{"compound": "GaTaO₄ (gallium tantalate)", "space_group": "Pna2₁", "method": "r2SCAN shifted to the HSE06 gap", "refractive index in the long-wavelength limit": 2.10, "high-frequency dielectric constant ε∞": 4.42, "n at 589 nm": 2.15, "optical anisotropy Δn in the long-wavelength limit": 0.053, "Δn(589 nm)": 0.058, "Abbe number": 35}
{"compound": "MnVSbO₆", "space_group": "Pbcn", "method": "r2SCAN+U shifted to the HSE06 gap", "refractive index in the long-wavelength limit": 2.31, "high-frequency dielectric constant ε∞": 5.34, "n at 589 nm": 2.51, "optical anisotropy Δn in the long-wavelength limit": 0.220, "Δn(589 nm)": 0.361, "direct optical absorption onset E_onset at 1 μm⁻¹ [eV]": 2.57}